Computed values

We ran DFT (r2SCAN) on amorphous Ca0.7Ti0.3O0.79N0.34 on GaN (remark: a learned potential made the glass) and found that its insulator density is 2.986 g/cm³ and its insulator's optical permittivity is 3.978.
When a tetragonal BST50 (110) [perovskite (100)]/cubic barium magnesium tungstate (100) junction is calculated with r2SCAN+rVV10 with HSE06 band edges, the valence offset (film less substrate) is 0.48 eV and the conduction offset (film less substrate) is -0.50 eV.
We ran r2SCAN+rVV10 with HSE06 band edges on a monoclinic dicopper tin trisulfide (010)/cubic lead sulfide (110) junction and found that its valence offset (film less substrate) is -0.58 eV.
We ran r2SCAN with hybrid band edges on gallium nitride with a Ti0.6Nb0.4O2.2 overlayer (remark: a learned potential made the glass; this method failed a lab check: barrier for electrons) and found that its electron barrier is 0.656 eV.
When cubic carbon (100) on a hexagonal molybdenum mononitride (10-10) substrate is calculated with r2SCAN+rVV10 (remark: an idealized interface; this method failed its lab check), the inverse interface capacitance with relaxed ions is -1.2 m²/F and the added equivalent oxide thickness with relaxed ions is -0.4 Å.
We ran DFT (r2SCAN) on YAg/β-Ga2O3 (-201) and found that its interface energy is -5.57 J/m².
When trigonal germanium dioxide (10-11) on a silica (100) (I-42d) substrate is calculated with r2SCAN+rVV10, the shortest distance across is 1.63 Å.
When orthorhombic potassium cuprate(III) (110) on a rhombohedral boron subphosphide (01-12) substrate is calculated with r2SCAN+rVV10, the work of separation is 2.38 J/m², the shortest distance across is 1.34 Å and the interface dipole is -3.65 eV.
When a bilayer with In2Se3-tet on top of germanium diiodide is calculated with r2SCAN+rVV10, the binding energy is 10.86 meV/Å², the spacing is 3.644 Å and the interface dipole is 0.044 eV.
We ran DFT (r2SCAN) on the interface between crystalline W3Nb and hafnium oxide (remark: a learned potential made the glass; this method failed its lab check) and found that its effective work function is 3.956 eV.
When tetragonal Sr2ZnN2 (110) with a delafossite PtCoO2 (01-12) overlayer is calculated with r2SCAN+rVV10 with HSE06 band edges (remark: this method failed a lab check: a barrier's change between two metals on one substrate), the electron barrier is 0.83 eV and the hole barrier is 0.79 eV.
We ran r2SCAN with hybrid band edges on amorphous B0.6Y0.4O0.91N0.39 on 4H-SiC (remark: a learned potential made the glass; this method failed a lab check: barrier for electrons) and found that its electron barrier is 1.042 eV.
When molybdenum/aluminum phosphide (001) is calculated with DFT (r2SCAN), the interface energy is 1.51 J/m².
When a cubic copper(I) bromide (100)/chalcopyrite magnesium germanium phosphide (001) junction is calculated with hybrid DFT (HSE06) (remark: this method missed its lab check), the valence offset (film less substrate) is 1.00 eV and the conduction offset (film less substrate) is 1.10 eV.
When the interface between crystalline Ti3V and hafnium oxide is calculated with r2SCAN with HSE06 band edges (remark: a learned potential made the glass; doubtful), the hole barrier is 4.416 eV.
When scandium monosilicide/silicon (100), with Te segregation is calculated with DFT (r2SCAN), the interface energy is 1.02 J/m².